Q: What does HSE06 hybrid DFT give for an adatom of Li on free-standing monolayer 1T-PtSe2 (remark: a charge is only barely stable; such values missed their lab check)?
A: The charge-state transition level (0/−) referenced to the VBM is 1.85 eV, the charge-state transition level (0/−) under the CBM is 0.13 eV and the ε(0/-1) vs. vacuum is -4.29 eV.

Task: estimate the r2SCAN meta-GGA result for a Zn atom (bonded to 3 O; to 4 O without the defect; 1.77 Å from the defect) at an O vacancy (charge 0; the missing O was bonded to 4 Zn; nearest metals Zn at 1.3 Å, Zn at 1.7 Å, Zn at 1.8 Å, Zn at 2.9 Å and Zn at 3.5 Å) in amorphous GaZnO_x (Ga/Zn = 1/5) (remark: not checked against measurements; a learned potential made the glass; with the core hole its sign may differ).
Answer: initial-state Zn 1s core-level binding energy shift relative to the Zn average in the defect-free film 0.47 eV and Zn 1s binding energy shift in the initial-state approximation, relative to the same atom without the defect 0.71 eV

Task: estimate the PBE0-D3(BJ) on r²SCAN+rVV10 geometries result for the reaction S-S + NH3 → S-NH2 + H-S of one molecule with one S-S bond in amorphous GeS₂ network (at one 2.05 Å bond picked for a low transition state and for a low product, with the attacked S bonded to 1 S and 1 Ge, and the leaving S to 1 S and 1 Ge at an angle of 104° to the bond) (remark: a learned potential made the glass).
Answer: theoretical Eg (Γ point, unreacted cell without the molecule) 2.79 eV, theoretical supercell band gap at Γ with the unreacted molecule nearby 3.03 eV, theoretical Eg (Γ point, TS) 2.83 eV and theoretical Γ-point band gap of the product supercell 3.17 eV

Task: estimate the r²SCAN on r²SCAN+rVV10 geometries result for a Cl atom (bonded to Ti of the surface) of reacted MoO2Cl2 (split into ClMoO2 (on O and Ti) and Cl (on Ti)) on bare r-TiO₂(110) (rutile phase) (surface coverage 0.87 nm⁻²) (remark: other products may be lower).
Answer: Bader effective charge of chlorine in the ground state -0.53 e, Bader atomic charge q(Cl) in the core-hole final state, hole charge counted 0.10 e and ΔN_Bader of the adsorbate (core-hole state minus ground state, overestimates charge transfer) 0.31